Calculated properties

Calculations on tetragonal SnCuO₂ in P4mm, tetragonal with PBE+rVV10L (remark: doubtful) yield a near-Fermi-level density of states (DOS, window half-width ≈ 0.2 eV) of 0.395 states/eV per atom. With DFT-LDA, we obtain for tetragonal PbGe₅ in I-4m2, tetragonal a near-Fermi-level density of states (DOS, window half-width ≈ 0.2 eV) of 0.053 states/eV per atom, a Voigt–Reuss–Hill shear modulus of 39.88 GPa, an E_VRH of 98.33 GPa, an elastic tensor component C11 of 118.2 GPa, an elastic tensor component C12 of 26.10 GPa and an elastic tensor component C13 of 40.50 GPa. Calculations on BiRuO3 in R3m with DFT (PBE) yield a near-Fermi-level density of states (DOS, window half-width ≈ 0.2 eV) of 0.561 states/eV per atom, a spin polarization near the Fermi level of -3.45 % and a largest atomic spin magnetic moment of 0.405 Bohr magnetons. Calculations on TiAl in R-3m with r2SCAN meta-GGA yield a near-Fermi-level density of states (DOS, window half-width ≈ 0.2 eV) of 1.029 states/eV per atom, a mean magnitude of the group velocity on the Fermi surface of 2.927 10⁵ m/s and a relative energy E_rel (reference: P-6m2 structure) of 70.79 meV/atom. With PBE+D3, we obtain for tetragonal ordered CdS₀.₅Se₀.₅ in P4/mmm, tetragonal (6 GPa) a near-Fermi-level density of states (DOS, window half-width ≈ 0.2 eV) of 0.096 states/eV per atom. Calculations on rhombohedral Al₄C₂Sn in R3m, rhombohedral (4 GPa) with r²SCAN+rVV10 yield a near-Fermi-level density of states (DOS, window half-width ≈ 0.2 eV) of 0.212 states/eV per atom. Calculations on rhombohedral MgCaGe₂Si₂ in R3m, rhombohedral with DFT (PBEsol) yield a near-Fermi-level density of states (DOS, window half-width ≈ 0.2 eV) of 0.210 states/eV per atom. With r2SCAN meta-GGA, we obtain for tetragonal SnPb in I-4m2, tetragonal (4 GPa) a near-Fermi-level density of states (DOS, window half-width ≈ 0.2 eV) of 0.480 states/eV per atom and a mean magnitude of the group velocity on the Fermi surface of 13.08 10⁵ m/s.